Calculated properties

Within PBEsol on HSE06 geometries, an Au substitutional on Ga (Au_Ga) in gallium monoarsenide (charge 0, spin 1, about C3v symmetry, nucleus: As with 4 Ga at 2.45 to 2.47 Å, 6.19 Å from the atom with the most spin, mean of 6 alike) (remark: the ground state is unsure; sensitive to the k-mesh; rough, as it's sensitive to the k-mesh; the sign means little, as η is near 1) is found to have a ⁷⁵As nuclear quadrupole coupling constant of 6.38 MHz.